We ran PW6B95-D3(BJ)//ωB97X-D3(BJ) on the gas-phase ligand exchange MoH2Cp2 + Al(CH3)3 → MoH(CH3)Cp2 + AlH(CH3)2 (remark: not checked against measurements) and found that its 298 K reaction enthalpy is 80.1 kJ mol⁻¹. We ran RPBE//PBE0-D3(BJ) on the gas-phase reaction SiCl2 → SiCl + Cl and found that its ΔH_298K of reaction is 412.0 kJ mol⁻¹. When the gas-phase reaction SiCl3(CH2CH2CH3) + Si(NH2)4 → SiCl2(NH2)(CH2CH2CH3) + SiCl(NH2)3 (second reactant: a molecular model of an amino group; surface modeled: silicon nitride) is calculated with CCSD(T)//ωB97X-D3(BJ) (remark: not checked against measurements), the 298 K reaction enthalpy is -13.0 kJ mol⁻¹. We ran ωB97M(2)//PBE0-D3(BJ) on the gas-phase reaction S(OiPr)2 → SH(OiPr) + Me2CO (remark: not checked against measurements) and found that its ΔH_298K for the reaction is 6.8 kJ mol⁻¹. When the gas-phase reaction Si2Cl6 + HF → Si(SiCl3)FCl2 + HCl is calculated with r²SCAN-D4//PBE0-D3(BJ), the ΔH_298K for the reaction is -45.1 kJ mol⁻¹. We ran PBE0-D3(BJ)//ωB97X-D3(BJ) on the gas-phase reaction Al(CH3CH(CH3)O)(CH3)2 + Si(OH)(NH2)3 → Al(OSi(NH2)3)(CH3)2 + CH3CH(CH3)OH (second reactant: a molecular model of a silanol on nitride; surface modeled: silicon nitride) (remark: not checked against measurements; the new group bends back onto the metal, which a surface may not allow) and found that its 298 K reaction enthalpy is -65.8 kJ mol⁻¹. When the gas-phase reaction Rh(acac)3 + H2O → Rh(OH)(acac)2 + Hacac (acac: acetylacetonato) is calculated with r²SCAN-D4//PBE0-D3(BJ) (remark: not checked against measurements), the ΔH_298K for the reaction is 166.5 kJ mol⁻¹. When the gas-phase oxidative addition RhCp + H2O → RhHCp(OH) is calculated with PBE0-D3(BJ)//ωB97X-D3(BJ) (remark: the same calculation in ωB97M-V missed its lab check on transition metals' reaction enthalpies), the 298 K reaction enthalpy is -99.0 kJ mol⁻¹. When the gas-phase reaction Ta(nPr)Cl4 → TaHCl4 + propene is calculated with ωB97M-V//PBE0-D3(BJ) (remark: not checked against measurements), the ΔH_298K for the reaction is 110.9 kJ mol⁻¹, the ΔG_rxn at 298 K and 1 bar is 60 kJ mol⁻¹, the ΔG_rxn at 500 K and 1 bar is 23 kJ mol⁻¹ and the ΔG_rxn at 700 K and 1 bar is -14 kJ mol⁻¹. We ran CCSD(T)//ωB97X-D3(BJ) on gas-phase ligand exchange between MoO2I2 and SiH(CH3)3 to form MoH(O)2I and SiI(CH3)3 (remark: not checked against measurements) and found that its 298 K reaction enthalpy is 39.6 kJ mol⁻¹. When the gas-phase reaction TiEt4 + HF → TiEt3F + C2H6 is calculated with ωB97M(2)//PBE0-D3(BJ) (remark: not checked against measurements), the ΔH_298K for the reaction is -239.5 kJ mol⁻¹. When gas-phase ligand exchange between TaI5 and Si2H6 to form TaHI4 and SiH3SiH2I is calculated with PW6B95-D3(BJ)//ωB97X-D3(BJ) (remark: not checked against measurements), the 298 K reaction enthalpy is 25.9 kJ mol⁻¹. We ran PBE0-D3(BJ) on the gas-phase reaction Mo(CH2CHCHCH2)3 → Mo(CH2CHCHCH2)2 + CH2CHCHCH2 (remark: not checked against measurements; a ground state's spin is unsure) and found that its ΔH_298K of reaction is 157.4 kJ mol⁻¹ and its entropy of reaction at 298 K and 1 bar is 226 J/(mol K). We ran ωB97M-V//ωB97X-D3(BJ) on the gas-phase ligand exchange Ru(CH3)Cp(CO)2 + Si2H6 → RuHCp(CO)2 + CH3SiH2SiH3 (remark: not checked against measurements) and found that its 298 K reaction enthalpy is -68.7 kJ mol⁻¹, its ΔGr at 1 bar and 100 °C is -76.1 kJ mol⁻¹, its ΔGr at 1 bar and 200 °C is -77.9 kJ mol⁻¹, its ΔGr at 1 bar and 300 °C is -79.7 kJ mol⁻¹ and its ΔGr at 1 bar and 400 °C is -81.4 kJ mol⁻¹. When gas-phase ligand exchange between MoO2F2 and Al(CH3)3 to form MoO2(CH3)F and Al(CH3)2F is calculated with ωB97M-V//ωB97X-D3(BJ) (remark: not checked against measurements), the 298 K reaction enthalpy is -78.7 kJ mol⁻¹, the ΔGr at 1 bar and 100 °C is -83.9 kJ mol⁻¹, the ΔGr at 1 bar and 200 °C is -85.7 kJ mol⁻¹, the ΔGr at 1 bar and 300 °C is -87.4 kJ mol⁻¹ and the ΔGr at 1 bar and 400 °C is -89.3 kJ mol⁻¹. We ran r²SCAN-D4//ωB97X-D3(BJ) on the gas-phase protolysis MoF6 + N2H4 → Mo(NH2NH)F5 + HF (remark: the same calculation in ωB97M-V missed its lab check on transition metals' reaction enthalpies) and found that its 298 K reaction enthalpy is -21.0 kJ mol⁻¹.